Simulation summary

crystal & theory & remark & energy difference E(surface bonds broken) − E(lowest intact form) [eV] \\
\hline
Mo_4 on Si(111):CH3, one CH3 per outermost Si atom & r2SCAN+rVV10 & this method missed its lab check; reactions weren't searched for, so a lower one may exist & -2.01 \\
2-atom Ir cluster on TiN(111), with a full layer of O in the places of the next N, and H on one O in three & r2SCAN+rVV10 & an idealized termination; this method missed its lab check; reactions weren't searched for, so a lower one may exist & -3.14 \\
6-atom Ru cluster on α-SiO2(101) (cristobalite) with a surface F density of 4.9 nm⁻² & r2SCAN+rVV10 & this method missed its lab check; reactions weren't searched for, so a lower one may exist & -0.83 \\
W_3 on tetragonal W2N (β-Mo2N type), clean (001) surface & DFT-PBEsol & the surface is metastable, as it has a lower form; the same calculation in r2SCAN+rVV10 missed its lab check; reactions weren't searched for, so a lower one may exist & -2.77 \\